[r²SCAN+rVV10] β-Si3N4(0001) with 6.0 F and 6.0 NH per nm² and adsorbed F2, coverage 0.67 per nm², intact (remark: at best metastable, as a reacted form is lower in r2SCAN+rVV10): d_min(F_ads···F_surf), nonbonded = 2.55 angstrom, largest change in d(F–F) from the free to the adsorbed molecule = 0.005 angstrom
[r²SCAN+rVV10] MoF6(ads) on surface-fluorinated α-phase Al2O3(0001) with 15.3 bridging F per 100 Å², coverage 0.73 per nm², intact: d_min(F_ads···F_surf), nonbonded = 2.87 angstrom, maximum adsorption-induced Mo–F bond length change = 0.001 angstrom